Calculated properties

* In2 Ru1 Y6 in P31m, substitutional Sn impurity at the In site (Sn_In), 1 out of 6: DFT (LDA) near-Fermi-level density of states (DOS, window half-width ≈ 0.4 eV) 1.121 states/eV per atom